Calculated properties

At the PBE0 level, SnSi4C5 [R3m] shows a calculated largest spacing between adjacent energy levels near the Fermi level of 2.322 eV and a calculated HOMO-LUMO energy gap ΔE_HL of 2.322 eV.
At the r2SCAN level, a Zn_Ga center (site 1 of 3) in Ga3Sn [Cm] (1 in 24) shows a N(E) within ~0.4 eV of E_F of 0.248 states/eV per atom.
According to PET-OMat-S (machine-learned potential), Hf3Ge2 [P4/mbm] has a mean atomic volume of 19.0 A^3/atom.
At the LDA level, a (001)-oriented Fe surface [Fm-3m] (3.4 Å film) (remark: doubtful) shows a work function φ of 4.67 eV. In experiments on Fe (Im-3m), the work function is 4.4 eV ((001) face, approximate value).
According to r²SCAN+D3(BJ), a Cl_S center (site 3 of 5) in WMo3S5Se3 [Pm] (1 in 10) has a lattice parameter along the a axis of 5.577 Å, a lattice constant b of 3.229 Å, a lattice constant c of 12.66 Å, an average of the 3 shortest interatomic distances from the doping site of 2.533 Å and a change in cell volume per atom of 0.400 %.
At the PBEsol level, an Y_Sr center in monoclinic SrCrO4 (1 in 4) shows a ΔE_sub of -0.71 eV.
According to PET-OMAD-S (machine-learned potential), InGaSb2 [P3m1] has a C44 of 18.55 GPa, a Poisson's ratio (Voigt–Reuss–Hill average) of 0.293, a Vickers hardness (empirical model) of 3.164 GPa, a polycrystalline longitudinal sound velocity of 3.566 km s⁻¹, a polycrystalline transverse sound velocity of 1.928 km s⁻¹ and an elastic Debye temperature θ_D of 202.8 K.
At the PBE level, a (010)-oriented Hf4ZrC2N3 surface [Imm2] (9.2 Å film) (remark: doubtful) shows a N(E) within ~0.2 eV of E_F of 0.176 states/eV per atom.
At the r2SCAN level, Ti substituting for Zr in Zr2TaC2N [I4/mmm] (1 in 10) shows a ΔE_sub of 0.17 eV.
According to rVV10, a sheet of 1T-PtSe2 [P-3m1] (2 layers) has a mean NN distance of 2.567 Å, a thickness t measured between outermost atomic centres of 8.015 Å and a mean spacing of neighbouring layers of 5.326 Å.
According to PBE, Hf substituting for Sc in ScTaMo4 [F-43m] (1 in 4) has a lattice parameter along the a axis of 7.501 Å, an average of the 16 shortest interatomic distances from the doping site of 3.145 Å and a change in cell volume per atom of -0.011 %.
At the PBE level, a (11-20)-oriented MoP surface [P-6m2] (4.9 Å film) shows a N(E) within ~0.2 eV of E_F of 0.398 states/eV per atom.